Calculated properties

Ba$_2$Au$_3$Ga in Pmm2
functional: OFR2
E$_f$: -0.71 eV per atom

CsSnSe3 in P-1
functional: rev-vdW-DF2
remark: doubtful: it includes the strain energy of another functional's geometry
E$_f$: -0.68 eV per atom

Cs$_2$SnCl$_4$Br$_2$ in C2/m
functional: GGA-PBEsol
E$_f$: -1.51 eV per atom

BaPdCuSi in R3m
functional: r²SCAN
E$_f$: -0.51 eV per atom

CsRbLa$_2$O$_4$ in P$\bar{6}$m2
functional: SevenNet-0 (machine-learned potential)
E$_f$: -2.64 eV per atom

K$_2$ThPbSeS$_3$ in Pm
functional: r²SCAN+SOC
E$_f$: -1.61 eV per atom

Sr$_2$PdCu in R3m
functional: vdW-DF-cx
E$_f$: -0.31 eV per atom

SrCa$_2$PbSe$_4$ in P2/m
functional: r²SCAN-L
E$_f$: -1.83 eV per atom

ReS3TeV in P3m1, #156
functional: HSE06+D3(BJ)
E$_f$: -0.64 eV per atom

Rb$_2$LiGaF$_6$ in Fm$\bar{3}$m
functional: SevenNet-0 (machine-learned potential)
E$_f$: -2.81 eV per atom

ZrRu$_2$Ge in P4/mmm
functional: RPA@r²SCAN
E$_f$: -0.59 eV per atom

Sc2S3 in R-3
functional: GGA-PBEsol
E$_f$: -1.97 eV per atom
experiment: Sc2S3 (Fddd): formation enthalpy -1171.5 kJ/mol (298 K)

IrRhCdAl in F$\bar{4}$3m
functional: PET-OMat-S (machine-learned potential)
E$_f$: -0.38 eV per atom

PbSeS in Ima2
functional: TPSS
E$_f$: -0.35 eV per atom

Mg$_3$Ni$_4$Pd$_2$Sb$_3$ in Imm2
functional: MACE-MPA-0 (machine-learned potential)
E$_f$: -0.34 eV per atom

Ba$_2$AuAs in Fm$\bar{3}$m
functional: GGA-PBEsol
E$_f$: -0.93 eV per atom

In$_4$N$_2$PAs in Pmm2
functional: r²SCAN
E$_f$: -0.05 eV per atom

Cd$_3$SeTe$_2$ in Imm2
functional: r²SCAN
E$_f$: -0.62 eV per atom

WFeIrRh in I$\bar{4}$m2
functional: GGA-PBEsol
E$_f$: -0.21 eV per atom

TiNbMoAl$_5$ in P4/mmm
functional: SOGGA
E$_f$: -0.27 eV per atom

GaB$_2$NP$_2$ in P3m1
functional: GGA-PBEsol
E$_f$: -0.48 eV per atom

YGaSe$_2$ in R$\bar{3}$m
functional: PET-OMat-S (machine-learned potential)
E$_f$: -1.27 eV per atom

BaSr$_2$CaTe$_4$ in Cmmm
functional: SevenNet-0 (machine-learned potential)
E$_f$: -1.76 eV per atom

SrSnSe$_2$ in Cm
functional: PET-OMAD-S (machine-learned potential)
E$_f$: -1.26 eV per atom

BaTeSe$_2$ in P4mm
functional: LAK
E$_f$: -1.13 eV per atom

Li2ReCl6 in R-3
functional: PET-OMat-S (machine-learned potential)
remark: doubtful: it includes the strain energy of another functional's geometry
E$_f$: -1.34 eV per atom

In$_2$Ga$_3$Sb$_5$ in R3m
functional: r²SCAN
E$_f$: -0.21 eV per atom

Mo3As2P in R32
functional: r²SCAN
E$_f$: -0.40 eV per atom

chalcopyrite silver indium diselenide
functional: PBEsol+D3
remark: doubtful: it includes the strain energy of another functional's geometry
E$_f$: -0.36 eV per atom
experiment: formation enthalpy -241.8 kJ/mol

CoCr$_2$SnO$_6$ in R3
functional: r²SCAN+rVV10
E$_f$: -2.01 eV per atom

Cs$_2$BaCl$_4$ in I4/mmm
functional: GGA-PBEsol
E$_f$: -2.22 eV per atom

Sc$_2$Pd$_3$In$_2$ in R$\bar{3}$m
functional: DFT-LDA
remark: doubtful: it includes the strain energy of another functional's geometry
E$_f$: -0.76 eV per atom